pristine Cu(111) against a methylated amorphous SiO2 model of SiOCH bearing 2.8 Si-CH3 and 1.4 OH groups per nm², initial uptake of bis(ethylcyclopentadienyl)ruthenium after the inhibitor diethyl sulfide (100 Pa; a layer with a one-molecule gap in each cell wherever it stays), 10 Pa precursor partial pressure by transition-state theory on optB88-vdW//r2SCAN+rVV10 (no better than guessing on published processes) (remark: r2SCAN+rVV10 missed its lab check on sticking probabilities; first steps on ideal surfaces, not a film's selectivity; one patch of a glass that a learned potential made; the limits are for a further step that takes 1 s or no time; the slab may have a lower form; this approach missed its lab check on selectivity; uptake on Cu(111) is rough; uptake on SiOCH may be too high) -> lower limit of log10 of the uptake-rate ratio Cu(111)/SiOCH at 150 °C 9.4, lower limit of log10 of the uptake-rate ratio Cu(111)/SiOCH at 250 °C 9.8, lower limit of log10 of the uptake-rate ratio Cu(111)/SiOCH at 350 °C 7.6, upper bound of log_10(r_Cu(111)/r_SiOCH), r = uptake rate, at 150 °C 18.1, upper bound of log_10(r_Cu(111)/r_SiOCH), r = uptake rate, at 250 °C 13.2, upper bound of log_10(r_Cu(111)/r_SiOCH), r = uptake rate, at 350 °C 10.4